r2SCAN meta-GGA gives hexagonal Hf4InGaP2 (P-6m2) an absorption cross section per particle volume (C_abs/V) for a small sphere immersed in water, 400 to 700 nm of 13 μm²/μm³ and an absorption cross section per particle volume (C_abs/V) for a small sphere immersed in water, 700 to 1350 nm of 5.4 μm²/μm³.

r²SCAN+U predicts that rhombohedral Ca2TaWO6 (R3) has a net spin moment of 0.0 μB/atom.

r2SCAN meta-GGA predicts that Sc2PtGa8 (P4/mmm) has a Sc 3d orbital occupancy per atom of 2.1, an occupied Sc 3d band center relative to the Fermi level of -2.45 eV, a Pt 5d orbital occupancy per atom of 8.9, an occupied Pt 5d band center relative to the Fermi level of -4.80 eV, a Ga 4s orbital occupancy per atom of 1.1 and an occupied Ga 4s band center relative to the Fermi level of -6.74 eV.

r2SCAN meta-GGA gives tetragonal Sr2Ag3InGe4 (P-4m2) an ε″ (interband, 0.5 eV) of 54, an ε″ (interband, 0.75 eV) of 29, an ε″ (interband, 1 eV) of 18, an ε″ (interband, 1.25 eV) of 13, an ε″ (interband, 1.5 eV) of 12 and an ε″ (interband, 2 eV) of 15.

r2SCAN meta-GGA predicts that tetragonal NbVSi2As2 (P4mm) (remark: metallic, and in good metals electrons carry most of the heat) has a bulk/shear modulus ratio of 1.42, a longitudinal elastic wave velocity (v_l) of 6.95 km/s, a shear sound velocity of 4.19 km/s, an average speed of sound of 4.63 km/s, a θ_D of 556 K and an amorphous limit of the lattice thermal conductivity of 1.4 W/mK.

r2SCAN meta-GGA predicts that TiVC2 (P63/mmc) has a Ti 3d orbital occupancy per atom of 2.8, a V 3d orbital occupancy per atom of 3.8, an occupied V 3d band center relative to the Fermi level of -3.03 eV, a C 2p orbital occupancy per atom of 3.3 and an occupied C 2p band center relative to the Fermi level of -3.79 eV.

r²SCAN+rVV10 gives trigonal Pt3Bi4Te2 (P31m) a Te 5s orbital occupancy per atom of 1.9, an occupied Te 5s band center relative to the Fermi level of -11.71 eV, a Te 5p orbital occupancy per atom of 4.2 and an occupied Te 5p band center relative to the Fermi level of -3.50 eV.

r²SCAN+rVV10 predicts that orthorhombic Ba2ScInS5 (Cmc21) has a second-order elastic constant C11 of 103 GPa, a second-order elastic constant C12 of 26.9 GPa, a second-order elastic constant C13 of 36.3 GPa, a second-order elastic constant C22 of 65.1 GPa, a second-order elastic constant C23 of 33.4 GPa and a second-order elastic constant C33 of 76.5 GPa.